Calculated properties

the gas-phase reaction Se(tBu)2 → Se(tBu) + tBu
functional: a collision-limit estimate on CCSD(T)//PBE0-D3(BJ)
remark: not checked against measurements
upper-limit estimate of log10(k∞ / s⁻¹) at T = 200 °C: -6.3
upper-limit estimate of log10(k∞ / s⁻¹) at T = 300 °C: -1.6
upper-limit estimate of log10(k∞ / s⁻¹) at T = 400 °C: 1.6

clean (100) surface of TiN, reaction [C4H3S]* + Ru(tmm)(CO)3 → [C4H3S]Ru(tmm)(CO)2* + CO (Ru(tmm)(CO)3 = tricarbonyl(trimethylenemethane)ruthenium) at a full inhibitor layer of thiophene (bound by thiophene → C4H3S* + ½ H2; 3.9 per nm²), less one molecule per cell,, surface cell area 1.78 nm²
functional: optB88-vdW//r2SCAN+rVV10
remark: not checked against measurements; other bonds change too
reaction energy before product desorption, relative to the separated reactants: -0.09 eV
reaction energy between isolated reactants and isolated products: 0.36 eV

[Zn(C6H5N3)(H2O)5]²⁺ in aqueous solution, octahedral, singlet, ligand bound by 1 ring N, protonated at ring N; ligand, in any protonation state: benzotriazole
functional: ωB97M-V/SMD//B3LYP-D4 with no outer waters
WBI between Zn and the donor N atom in the ligand ring: 0.16
minimum Zn–water Wiberg bond order: 0.10
greatest Zn–Ow Wiberg index among the water ligands: 0.11

the gas-phase dissociative ionization e⁻ + GeMe2Cl → GeMe2 + Cl⁺ + 2 e⁻
functional: r2SCAN-D4//ωB97X-D3(BJ)
remark: not checked against measurements; a structure keeps a stray imaginary mode
Eth (thermochemical, 0 K): 16.39 eV

a-InGaZnO4, Zn atom (with a share of the trapped electrons; neighbours O at 2.01, 2.01 and 2.26 Å; nearest metal Zn at 2.44 Å; 2.42 Å from the defect) at an O vacancy (charge 0; the missing O was bonded to 1 Ga and 2 Zn; nearest metals Zn at 1.8 Å, Zn at 2.4 Å, Ga at 3.5 Å, Zn at 3.6 Å and Zn at 3.6 Å)
functional: r²SCAN
remark: such values missed their lab check; a learned potential made the glass; it may ionize in a larger cell; includes a lasting rearrangement of the glass
⁶⁷Zn quadrupole coupling constant (C_Q): 22.6 MHz
asymmetry parameter η of the electric field gradient tensor: 0.29

hydroxylated α-cristobalite SiO2(101) (4.9 OH/nm², single silanols), etch step (*O)3HfF + HCl(g) → (*O)2HfClF···*OH (HCl adding across the Hf-O back bond; Hf in place of the reacting Si atom), cell area 1.63 nm²
functional: rev-vdW-DF2//r2SCAN+rVV10
remark: not checked against measurements; a lower adsorbed state, with the proton already passed, may exist
pre-reaction adsorption energy (negative = favorable): -0.43 eV

reaction MoCpCl* → Mo(Cp)* + Cl* on Mo(110)
functional: r2SCAN+rVV10//rev-vdW-DF2
remark: the same calculation in rev-vdW-DF2 missed its lab check
activation barrier relative to the adsorbed reactant: 0.40 eV

amorphous 1:2:1 indium-gallium-zinc oxide, In atom (neighbours O at 2.08, 2.08, 2.09, 2.16 and 2.27 Å; nearest metal Zn at 2.96 Å; 4.05 Å from the defect) at interstitial H (charge 0; as H on metal; nearest metals Zn at 1.8 Å, Ga at 2.5 Å, Ga at 2.9 Å, Ga at 3.0 Å and Ga at 3.1 Å)
functional: LAK on r2SCAN geometries
remark: a learned potential made the glass; this form is never the stable one in HSE06
s-projected atomic spin population (PAW sphere): -0.001 electrons
p-electron spin moment of the atom within its PAW sphere: -0.001 electrons
d component of the site-projected spin magnetisation (PAW sphere): 0.000 electrons